First-principles data

| Crystal | System | Functional | Mg effective coordination number | Mean bond length of magnesium atoms [Å] | Hf effective coordination number | Mean bond length of hafnium atoms [Å] | O effective coordination number | Mean bond length of oxygen atoms [Å] |
|---|---|---|---|---|---|---|---|---|
| t-phase HfO2 (P42/nmc) with 3.12% Mg (cation-site basis) and 1.56% compensating O vacancies (O-site basis) | epitaxial constraint: polar phase (001), biaxial strain -2%, orientation of lowest energy for this phase, 1 SQS, Hf31MgO63 | r2SCAN+rVV10 | 5.0 | 2.071 | 6.5 | 2.123 | 3.3 | 2.122 |